Compound & Case & Functional & Remark & Energy change on moving the solute from its most stable bulk Rh site to the most stable segregation site (negative if bound) [eV] \\
\hline
Si at the (221)[11̄0] Σ9 STGB of fcc Rh & solute concentration per unit boundary area: 1.15 nm⁻² & r2SCAN & this method missed its lab check & -0.55 \\